ordered GaP0.8Sb0.2 (space group I-4m2) | DFT-PBEsol | me*: 0.14 m_e
Ba6N2BiSb (space group P-6m2) | DFT-PBE (remark: doubtful) | me*: 0.36 m_e
cesium silver gallium chloride (Cs2AgGaCl6) (space group P-3m1) | DFT-PBE | me*: 0.74 m_e
Sb2S3 (space group R-3m), sheet, 1 ML | optB88-vdW | me*: 0.16 m_e
NaNCO (space group Cm) | DFT-PBE | me*: 0.66 m_e
ordered Bi2S2.5Te0.5 (space group C2/m) | revTPSS | me*: 0.19 m_e
CdZnTe2 (space group P-4m2) | RPBE | me*: 0.07 m_e
H4SnN2F2 (space group C2/m), sheet, 1 ML | vdW-DF-C09 | me*: 0.47 m_e
α-quartz SiO2 (space group P3221) | WC | me*: 1.53 m_e; vs expt.: SiO2 (amorphous): electron mass 0.5 m_e (film, tunnelling effective mass, thermally grown thin oxide, Fowler-Nordheim tunnelling)
GaAl3As2SbP (space group Pm) | DFT-PBEsol (remark: doubtful) | me*: 0.30 m_e
Cu2InGaO4 (space group P-3m1) | DFT-PBE | me*: 0.46 m_e
ordered In0.5Ga0.5Se (space group P-3m1) | PBEsol+D3(BJ) | me*: 0.07 m_e
SnGe2N4 (space group P21/m) | DFT-PBEsol | me*: 0.19 m_e
alpha-PtO2 (space group P-3m1), sheet, 3L | r2SCAN+D3(BJ) | me*: 0.96 m_e
sodium lithium platinum hydride (NaLiPtH4) (space group I-4m2) | DFT (r2SCAN) | me*: 0.55 m_e
gallium scandium indium oxide (Ga2ScInO6) (space group R3) | DFT-PBE | me*: 0.28 m_e
ordered Zn0.75Cd0.25O (space group P-43m) | DFT-PBE (remark: doubtful: the gap is so narrow that the bands may be inverted) | me*: 0.06 m_e
ordered Sn0.5Si0.25Ge0.25O2 (space group Pmmm) | DFT-PBEsol | me*: 0.22 m_e
rhombohedral MoS2, sheet, 3L | PBE+D3(BJ) (remark: doubtful) | me*: 0.76 m_e
lithium scandium niobium oxide (LiSc2NbO6) (space group Pm) | DFT-PBEsol (remark: doubtful) | me*: 2.26 m_e
ordered Sn0.5Ge0.5Bi2Te4 (space group C2/m) | rev-vdW-DF2 | me*: 0.12 m_e
ZnSiCS (space group R3m) | PBEsol+D3(BJ) | me*: 0.31 m_e
beta-PbO (space group Pbcm), sheet, 1 layer | DFT (LDA) | me*: 0.37 m_e
indium telluride (InTe) (space group R3m), sheet, 3L | DFT (r2SCAN) | me*: 0.32 m_e
In2TeSe (space group Cm), sheet, 1 layer | rev-vdW-DF2 | me*: 0.16 m_e
Ca6N2SbAs (space group Fm-3m) | DFT-PBE | me*: 0.21 m_e
ordered ZnSe0.8Te0.2 (space group R3m) | DFT (LDA) | me*: 0.08 m_e
Ge2Hf3SiN8 (space group Pm) | DFT-PBEsol | me*: 0.49 m_e
K2As2SnS6 (space group P-3) | RPBE | me*: 0.55 m_e
HfS3 (space group P21/m), sheet, 2 layers | PBE+D3(BJ) | me*: 0.42 m_e
zirconium tin sulfide (ZrSn2S6) (space group C2/m), sheet, 2L | rev-vdW-DF2 | me*: 0.66 m_e
ordered MgSe0.75Te0.25 (space group Cm) | DFT-PBEsol | me*: 0.18 m_e